DFT results

InGaZnO4 in the amorphous state, Zn atom (bonded to 5 O; 3.78 Å from the defect) at an O vacancy holding one H (charge +1; as H on metal; the missing O was bonded to 3 In and 1 Ga; nearest metals Ga at 1.9 Å, In at 2.2 Å, In at 2.4 Å, In at 2.6 Å and Ga at 3.6 Å) / DFT-r2SCAN (remark: not checked against measurements; a learned potential made the glass; without the cell's charged background, about 0.2 eV higher per unit of positive charge; with the core hole its sign may differ) / initial-state chemical shift of the Zn 1s binding energy from its mean in the defect-free film: 0.43 eV / initial-state chemical shift of the Zn 1s XPS binding energy from the same atom's defect-free value: 0.26 eV
amorphous In-Ga-Zn-O (In:Ga:Zn = 1:1:2), Zn atom (bonded to 4 O; 3.26 Å from the defect) at an O vacancy holding one H (charge +1; as H on metal; the missing O was bonded to 1 In, 1 Ga and 1 Zn; nearest metals Ga at 1.6 Å, In at 2.1 Å, Zn at 2.4 Å, Zn at 3.2 Å and Zn at 3.3 Å) / DFT-r2SCAN (remark: not checked against measurements; a learned potential made the glass; without the cell's charged background, about 0.2 eV higher per unit of positive charge; with the core hole its sign may differ) / initial-state chemical shift of the Zn 1s binding energy from its mean in the defect-free film: -0.32 eV / initial-state chemical shift of the Zn 1s XPS binding energy from the same atom's defect-free value: 0.05 eV
gallium zinc oxide (amorphous, 1 Ga per 5 Zn), Zn atom (bonded to 4 O; 2.81 Å from the defect) at an O vacancy (charge 0; the missing O was bonded to 4 Zn; nearest metals Zn at 1.5 Å, Zn at 1.7 Å, Zn at 2.0 Å, Zn at 2.1 Å and Zn at 2.8 Å) / DFT-r2SCAN (remark: not checked against measurements; a learned potential made the glass; with the core hole its sign may differ) / initial-state chemical shift of the Zn 1s binding energy from its mean in the defect-free film: 0.31 eV / initial-state chemical shift of the Zn 1s XPS binding energy from the same atom's defect-free value: 0.15 eV
indium zinc oxide (amorphous, 1 In per 1 Zn), Zn atom (bonded to 4 O and 1 H; to 4 O without the defect; 1.81 Å from the defect) at interstitial H (charge -1; as H on metal; nearest metals Zn at 1.7 Å, Zn at 1.8 Å, In at 2.8 Å, Zn at 2.9 Å and Zn at 3.1 Å) / DFT-r2SCAN (remark: not checked against measurements; a learned potential made the glass; usually not the lowest form at this charge; without the cell's charged background, about 0.2 eV higher per unit of positive charge; with the core hole its sign may differ) / initial-state chemical shift of the Zn 1s binding energy from its mean in the defect-free film: -0.07 eV / initial-state chemical shift of the Zn 1s XPS binding energy from the same atom's defect-free value: 0.03 eV